{"formula": "amorphous InGaZnO4 (cooled at 3 K/ps)", "case": "In atom (neighbours O at 2.07, 2.16, 2.23 and 2.24 Å; nearest metal In at 3.17 Å; 1.92 Å from the defect) with the most spin in its sphere at an O vacancy holding one H (charge 0; as H on metal; the missing O was bonded to 2 In and 1 Zn; nearest metals In at 1.9 Å, In at 2.1 Å, Zn at 2.1 Å, Ga at 3.3 Å and Zn at 3.4 Å)", "xc": "DFT-r2SCAN", "remark": "a learned potential made the glass; it may ionize in a larger cell; this form is never the stable one in HSE06", "s-channel spin population in the atom's projector augmented-wave sphere [electrons]": 0.109, "p-projected spin density integrated over the atomic PAW sphere [electrons]": 0.048, "atomic d spin population ρd within the PAW radius [electrons]": 0.003}